First-principles data

DD-RSH-CAM predicts that the point defect Oᵢ in α-arsenic selenide (remark: a lower state may be missing; the guest may have taken a host atom's site; this method missed its lab check) has a highest stable charge state of 2 e. DFT-HSE06 gives the point defect Tiᵢ in ordered Mg₀.₂₅Zn₀.₇₅Se [P-43m] (ordered alloy) (remark: a lower state may be missing; a charge may not be stable; a further charge may be stable; this method missed its lab check) a highest stable charge state of 3 e. DFT-HSE06 predicts that the point defect Gd_Te in alpha-tellurium dioxide (remark: a charge may not be stable; not checked against measurements) has a highest stable charge state of 3 e. r²SCAN with HSE06 band edges gives the point defect Ga_Zn in ordered Mg₀.₁₂₅Zn₀.₈₇₅Se [F-43m] (ordered alloy, 24g Wyckoff site, 4-fold Se coordination, average bond length 2.46 Å) (remark: a further charge may be stable; this method missed its lab check) a highest stable charge state of 1 e and a lowest stable charge state q of 0.00 e. DD-RSH-CAM gives the point defect Rh_Ga in ordered Ga₀.₈₇₅Al₀.₁₂₅As [F-43m] (ordered compound, not a random alloy, Wyckoff site 4a, 4 × As at d_avg = 2.46 Å) (remark: a charge may not be stable) a highest stable charge state of 2 e. DFT-HSE06 predicts that Be on Si's site in Si2CN4 [Aea2] has a highest stable charge state of 1 e and a lowest stable charge state q of -2 e. r²SCAN+rVV10 with HSE06 band edges predicts that the point defect Siᵢ in ordered Mg₀.₅Zn₀.₅Se [P-4m2] (ordered alloy) (remark: a lower state may be missing; the guest may have taken a host atom's site; a further charge may be stable) has a highest stable charge state of 4 e. DFT-HSE06 predicts that the point defect Ca_Al in luzonite Ga₀.₇₅Al₀.₂₅As [P-43m] (ordered alloy) (remark: a further charge may be stable; not checked against measurements) has a highest stable charge state of 0.00 e and a lowest stable charge state q of -1 e. r²SCAN with HSE06 band edges predicts that Cr on B's site in Al7BN8 [Cm] (an ordered alloy) (remark: a charge may not be stable; this method missed its lab check) has a highest stable charge state of 3 e. r²SCAN with HSE06 band edges predicts that the point defect Sr_Zn in inverse spinel zinc orthostannate [P4₁22] (at the 4c position, 4 × O at ⟨d⟩ = 1.99 Å) has a highest stable charge state of 1 e and a lowest stable charge state q of 0.00 e. DFT-HSE06 predicts that Mo on Mg's site in Mg3CdTe4 [P-43m] (an ordered alloy) has a highest stable charge state of 2 e and a lowest stable charge state q of -1 e. DFT-HSE06 gives the point defect Auᵢ in 3R-molybdenum disulphide (remark: a lower state may be missing; this method missed its lab check) a highest stable charge state of 1 e and a lowest stable charge state q of 0.00 e.